Simulation summary

PBE+D3(BJ) gives monoclinic AlGaCl$_6$ (C2) a ΔH$_f$ of -1.42 eV per atom.
DFT-PBEsol predicts that the (010) surface plane of monoclinic InGa$_2$Al$_3$N$_6$ (Cm) (4.8 Å thick layer) has a VBM depth below vacuum of 5.71 eV.
As measured, GaP (F-43m) has an ionisation energy of 5.86 eV. DFT-PBE predicts that the (10-10) surface plane of hexagonal GaP (9.9 Å thick layer) has a VBM depth below vacuum of 5.31 eV.
DFT-PBEsol predicts that RhCuAl4 (I422) has a mean density of states in a window of roughly ±0.2 eV centred on E$_F$ of 0.380 states/eV per atom.
optB88-vdW predicts that a neutral vacant Te site (next to 3 Ta) in hexagonal TaWTe$_4$ (P-6m2) (24-atom cell, chemical potentials of the pure elements) (remark: doubtful: it includes the strain energy of another functional's geometry) has a formation enthalpy of 2.03 eV.
DFT (LDA) gives the (110) surface plane of chalcopyrite AgInS$_2$ (8.4 Å thick layer) a VBM depth below vacuum of 6.01 eV.
DFT (LDA) gives the (001) surface of IrSi (P213) (4.7 Å film) a VBM depth below vacuum of 5.06 eV.
DFT-PBE predicts that C on the N site in orthorhombic Hf$_3$N$_2$O$_3$ (Cmcm) (C doping level: 25%) (remark: doubtful) has a calculated widest band gap in the vicinity of the Fermi level of 2.170 eV.
DFT-PBEsol gives the (110) surface of Ca2Ti2MnO8 (C2/m) (10.4 Å film) a largest on-site spin moment of 2.347 μB.
PBE0@PBE predicts that the (11-20) surface plane of trigonal MgZnO$_2$ (P3m1) (8.2 Å thick layer) has a VBM depth below vacuum of 7.61 eV.
DFT (r2SCAN) gives a neutral interstitial O atom in hexagonal KSnAs (P6$_3$mc) (24-atom cell, chemical potentials of the pure elements) a formation enthalpy of -2.69 eV.
DFT (LDA) predicts that a nanosheet of CdI2-type MgI$_2$ (P-3m1) (N = 2 layers) has a VBM depth below vacuum of 6.29 eV.
DFT-PBE gives the (100) surface plane of orthorhombic CoWP (Pnma) (5.8 Å thick layer) a surface energy per unit area of 2.83 J/m^2.
DFT (LDA) gives Cd2Zn3Se4Te (Imm2) a calculated energy gap of 0.24 eV.
DFT-PBEsol predicts that rhombohedral Pb$_2$SeTe (R-3m) has a unit cell dimension a of 4.438 angstrom and a c lattice constant of 21.68 angstrom.
DFT-PBEsol predicts that tetragonal CdCu$_2$ (I4$_1$/amd) has a mean density of states in a window of roughly ±0.4 eV centred on E$_F$ of 0.354 states/eV per atom.